Simulation summary

rev-vdW-DF2 predicts that BaAg2HfSe4 in I222 has a volume of 28.1 Å³/atom.